Calculated properties

Calculations on gas-phase PF$_3$⁺ formation via e⁻ + IrH(PF$_3$)$_4$ → IrH(PF$_3$)$_3$ + PF$_3$⁺ + 2e⁻ with r²SCAN-D4//ωB97X-D3(BJ) (remark: not checked against measurements) yield a thermochemical reaction threshold ΔE(0 K) of 12.97 eV. Calculations on the formation of the Si(SiCl$_3$)Cl$_2$⁺/Cl⁻ ion pair in electron collisions with free Si$_2$Cl$_6$ molecules with CCSD(T)//ωB97X-D3(BJ) (remark: not checked against measurements) yield a thermochemical reaction threshold ΔE(0 K) of 8.62 eV. Calculations on the gas-phase dissociative ionization e⁻ + BuPO3H2 → CH2CH2P(O)(OH)2⁺ (rearranged) + C2H5 + 2 e⁻ (parent molecule: butylphosphonic acid) with B2GP-PLYP-D3(BJ)//ωB97X-D3(BJ) (remark: not checked against measurements) yield a thermochemical reaction threshold ΔE(0 K) of 11.26 eV. With CCSD(T)//ωB97X-D3(BJ), we obtain for the gas-phase DEA reaction OsO$_3$F + e⁻ → OsO$_3$⁻ + F (remark: not checked against measurements; some of this molecule's thresholds have a large triples correction) a thermochemical reaction threshold ΔE(0 K) of 0.22 eV. Calculations on the formation of the Ir(NH$_2$)⁺/NH$_2$⁻ ion pair in electron collisions with free Ir(NH$_2$)$_2$ molecules with PBE0-D3(BJ)//ωB97X-D3(BJ) (remark: not checked against measurements) yield a thermochemical reaction threshold ΔE(0 K) of 11.07 eV. With CCSD(T)//ωB97X-D3(BJ), we obtain for the formation of the HNC⁺/H⁻ ion pair in electron collisions with free HCNH molecules (parent molecule: iminomethyl radical) (remark: not checked against measurements) a thermochemical reaction threshold ΔE(0 K) of 12.64 eV. With B2GP-PLYP-D3(BJ)//ωB97X-D3(BJ), we obtain for the gas-phase dissociative ionization e⁻ + SiF2ClBr → SiF2Cl + Br⁺ + 2 e⁻ (remark: not checked against measurements) a thermochemical reaction threshold ΔE(0 K) of 15.75 eV. Calculations on the gas-phase dissociative electron attachment e⁻ + C2F3Br → CF2CBr + F⁻ (parent molecule: bromotrifluoroethylene) with CCSD(T)//ωB97X-D3(BJ) (remark: not checked against measurements) yield a thermochemical reaction threshold ΔE(0 K) of 1.63 eV. Calculations on the gas-phase dissociative electron attachment e⁻ + MoOCl(OiPr) → MoO(OiPr) + Cl⁻ with B2GP-PLYP-D3(BJ)//ωB97X-D3(BJ) (remark: not checked against measurements) yield a thermochemical reaction threshold ΔE(0 K) of 0.88 eV. Calculations on the gas-phase DEA reaction GeCl$_3$ + e⁻ → GeCl$_2$⁻ + Cl with r²SCAN-D4//ωB97X-D3(BJ) (remark: not checked against measurements) yield a thermochemical reaction threshold ΔE(0 K) of 0.60 eV. Calculations on the gas-phase dissociative ionization e⁻ + borazine → H5B3N3 (SMILES [B]1NBNBN1) + H⁺ + 2 e⁻ with PBE0-D3(BJ)//ωB97X-D3(BJ) (remark: not checked against measurements) yield a thermochemical reaction threshold ΔE(0 K) of 18.05 eV. Calculations on the gas-phase dissociative ionization e⁻ + AsBr2 → AsBr + Br⁺ + 2 e⁻ with PBE0-D3(BJ)//ωB97X-D3(BJ) (remark: not checked against measurements) yield a thermochemical reaction threshold ΔE(0 K) of 14.42 eV. Calculations on the gas-phase dissociative electron attachment e⁻ + AlH2(iPr) → AlH2⁻ + iPr with B2GP-PLYP-D3(BJ)//ωB97X-D3(BJ) (remark: not checked against measurements) yield a thermochemical reaction threshold ΔE(0 K) of 2.03 eV. With r²SCAN-D4//ωB97X-D3(BJ), we obtain for the gas-phase dissociative ionization e⁻ + SiH3(StBu) → SiH2(StBu) + H⁺ + 2 e⁻ (remark: not checked against measurements) a thermochemical reaction threshold ΔE(0 K) of 17.17 eV. Calculations on the gas-phase ion-pair formation e⁻ + GeMe3(NSi2H6) → GeMe3⁺ + NSi2H6⁻ + e⁻ with B2GP-PLYP-D3(BJ)//ωB97X-D3(BJ) (remark: not checked against measurements) yield a thermochemical reaction threshold ΔE(0 K) of 7.61 eV. Calculations on the gas-phase ion-pair formation e⁻ + PCl2(SMe) → PCl2⁺ + SMe⁻ + e⁻ with PBE0-D3(BJ)//ωB97X-D3(BJ) (remark: not checked against measurements) yield a thermochemical reaction threshold ΔE(0 K) of 9.62 eV. With B2GP-PLYP-D3(BJ)//ωB97X-D3(BJ), we obtain for the gas-phase dissociative ionization e⁻ + GeMe2Br2 → GeMe2Br + Br⁺ + 2 e⁻ (remark: not checked against measurements) a thermochemical reaction threshold ΔE(0 K) of 15.31 eV. With CCSD(T)//ωB97X-D3(BJ), we obtain for C$_2$H$_3$⁻ formation by dissociative electron capture in gaseous SbH$_2$(vinyl) with loss of neutral SbH$_2$ (remark: not checked against measurements) a thermochemical reaction threshold ΔE(0 K) of 2.04 eV. Calculations on the gas-phase dissociative electron attachment e⁻ + Te(tBu)2 → Te(tBu)⁻ + tBu with B2GP-PLYP-D3(BJ)//ωB97X-D3(BJ) (remark: not checked against measurements) yield a thermochemical reaction threshold ΔE(0 K) of 0.18 eV. With r²SCAN-D4//ωB97X-D3(BJ), we obtain for the gas-phase dissociative electron attachment e⁻ + GeH2Et2 → GeHEt2⁻ + H (remark: not checked against measurements) a thermochemical reaction threshold ΔE(0 K) of 2.21 eV. With B2GP-PLYP-D3(BJ)//ωB97X-D3(BJ), we obtain for the gas-phase dissociative ionization e⁻ + InMe(dmae) → InMe + dmae⁺ (rearranged) + 2 e⁻ (dmae: 2-dimethylaminoethoxo) (remark: not checked against measurements) a thermochemical reaction threshold ΔE(0 K) of 7.23 eV. With PBE0-D3(BJ)//ωB97X-D3(BJ), we obtain for the gas-phase dissociative ionization e⁻ + GeMe3(tBu) → GeMe2(tBu) + CH3⁺ + 2 e⁻ (remark: not checked against measurements) a thermochemical reaction threshold ΔE(0 K) of 13.32 eV. Calculations on dissociative electron capture by gaseous WO$_2$H to give W(O)H + O⁻ with B2GP-PLYP-D3(BJ)//ωB97X-D3(BJ) (remark: not checked against measurements) yield a thermochemical reaction threshold ΔE(0 K) of 6.20 eV. With PBE0-D3(BJ)//ωB97X-D3(BJ), we obtain for the gas-phase DEA reaction CF$_2$Cl + e⁻ → CF$_2$⁻ + Cl (remark: not checked against measurements) a thermochemical reaction threshold ΔE(0 K) of 2.07 eV.